First-principles data

r2SCAN+D3(BJ) gives C20H18 (space group C2) (at 3 GPa) a calculated direct band gap of 3.239 eV.
HSE06+D3 predicts that Sb2AsS2 (space group #12) (+1.5% biaxial strain parallel to (001)) has an a-axis length of 10.96 Å, a lattice parameter b of 3.991 Å, a lattice parameter c of 12.40 Å, a mass per unit volume of 5.178 g/cm3, a mean NN distance of 2.450 Å and a minimum first-shell coordination distance d_min of S of 2.424 Å. Experiment gives unstrained Sb2AsS2 (pääkkönenite, C2/m) a density of 5.21 g/cm³ (X-ray density).
DFT (r2SCAN) predicts that Mn5Ga2Ge (space group #119) (-1% biaxial strain parallel to (001)) (remark: not the ground state) has a calculated bandgap of 0.00 eV.
r2SCAN+SOC predicts that Au2Ag6Bi (space group #71) (+0.75% shear, axes [100] and [001]) (remark: doubtful) has a density of electronic states g(E) within roughly 0.2 eV on either side of the Fermi level of 0.252 states/eV per atom.
DFT (PBEsol) gives C4H12Cl6O4Ta2 (space group #2) (remark: doubtful: it includes the strain energy of another functional's geometry) an E_f of -0.92 eV/atom.
rVV10 predicts that thiourea (CH4N2S) (space group #62) (ε_[001] = +2.4%, uniaxial) has a CBM effective mass of 1.47 mₑ.
DSH+SOC gives C4H4Cl2HgN2O (space group #14) (at 3 gigapascals) a calculated bandgap of 5.04 eV.
HSE12s gives Ba4CuAuSb2 (space group #123) (with the lattice vectors of Ba4CuAuAs2) a calculated bandgap of 0.49 eV.
hybrid DFT (HSE06) gives Ge (space group C2/m) a calculated bandgap of 0.74 eV.
DFT (PBEsol) predicts that NaBa2O6Cl (space group #225) (remark: doubtful) has a relative permittivity εr (electronic contribution, averaged over directions) of 4.004 and a static refractive index n(0) averaged over directions of 2.001.
DFT (PBEsol) predicts that CoRhPt4 (space group #65) (remark: doubtful) has a magnetocrystalline anisotropy energy (positive for an easy axis) of -0.102 meV/atom and a MCA energy density (+ easy axis, − easy plane) of -1.152 MJ/m³.
DFT-LDA predicts that C12H12N2Te2 (space group #2) (at 4 gigapascals) has a CBM effective mass of 0.69 mₑ.
DFT (r2SCAN) gives KCO2H (space group Cmcm) (-1% biaxial strain in the (100) plane) a CBM effective mass of 2.16 mₑ.
SCAN gives ZrTaAu8 (space group #65) a density of electronic states g(E) within roughly 0.2 eV on either side of the Fermi level of 0.460 states/eV per atom.
hybrid DFT (HSE06) gives Ta3Cu2 (space group I4/mmm) a calculated bandgap of 0.00 eV.
DFT-LDA gives epsilon-O (space group C2/m) (at 6 GPa) a calculated direct band gap of 0.838 eV.